Computed values

According to DFT (r2SCAN), the (100) surface plane of LiMnAs (space group P4/nmm) (9.6-Å-thick slab) (remark: not the ground state; doubtful: it includes the strain energy of another functional's geometry) has a surface energy γ of 0.56 J m-2.
At the DFT (LDA) level, the (11-20) surface plane of AgCu2Sn (space group P-6m2) (8.1-Å-thick slab) (remark: doubtful: the cells may differ in a second way, such as a distortion that only some of them made, so their differences needn't come from the stated change) shows a surface energy γ of 1.10 J m-2.
At the SCC-DFTB (tight binding) level, the (001) surface plane of 3C-metallic silver (12.2-Å-thick slab) shows a surface energy γ of 1.20 J m-2. As measured, Ag (Fm-3m) has a mean surface energy of 1.14 J/m².
According to DFT-PBEsol, the (110) surface plane of half-Heusler ScNiSb (6.4-Å-thick slab) has a surface energy γ of 1.60 J m-2.
At the MACE-MPA-0 (machine-learned potential) level, the (11-20) surface of CdHgSSe (space group P3m1) (8.4 Å film) shows a surface energy γ of 0.16 J m-2.
According to DFT-PBE, the (010) surface plane of CdHg4Se4Te (space group Imm2) (6.7-Å-thick slab) has a surface energy γ of 0.17 J m-2.
At the PET-MAD-S 1.6 (machine-learned potential) level, the (110) surface of Na3Bi (space group Fm-3m) (8.1 Å film) shows a surface energy γ of 0.41 J m-2.
According to MACE-MPA-0 (machine-learned potential), the (100) surface plane of InAl2P3 (space group Cmc21) (6.0-Å-thick slab) has a surface energy γ of 0.72 J m-2.